A Ga atom (bonded to 4 O; 3.27 Å from the defect) at interstitial H (charge -1; as H on metal; nearest metals Ga at 1.6 Å, In at 2.3 Å, Ga at 3.0 Å, In at 3.1 Å and Ga at 3.2 Å) in non-crystalline In-Ga oxide of metal composition In:Ga = 1:5 was studied in DFT (r2SCAN) (remark: such values missed their lab check; a learned potential made the glass; usually not the lowest form at this charge; the sign means little, as η is near 1), where its quadrupole coupling C_Q of ⁷¹Ga equals 13.3 MHz and its field-gradient asymmetry η equals 0.91.